| compound | space group | theory | result |
|---|---|---|---|
| Y$_2$TiCo$_2$ | #71 | r2SCAN | mean spins by Hirshfeld partitioning (Co) 0.84 μB |
| PaOBr | #10 | r2SCAN+rVV10 | effective mass of electrons 3.60 m_0 |